| formula | theory | remark | d(ad–H), shortest, most stable site [Å] | vertical adatom height in the most favourable adsorption site, referenced to the clean surface's outermost atom [Å] | Bader charge at the most stable site [e] | unsigned Hirshfeld spin moment of the adatom in its ground-state adsorption site [μ_B] |
|---|---|---|---|---|---|---|
| isolated Ga adatom on H-terminated Si(100)-(2×1) (one H per dimer atom) | r²SCAN+rVV10 | - | 2.70 | -1.00 | 0.25 | 0.31 |
| single iron adatom on 4H-SiC(0001) bearing one H on each top Si atom | r²SCAN+rVV10 | - | 1.67 | -0.03 | 0.24 | 1.96 |
| one Nb adatom on a θ-TaN(0001) slab whose next N layer is wholly NH | rev-vdW-DF2 | the adatom is metastable, as it's lower once it enters or rearranges the surface; it has partly or wholly broken a bond of the surface; an idealized termination | 1.87 | 0.10 | 1.92 | 0.00 |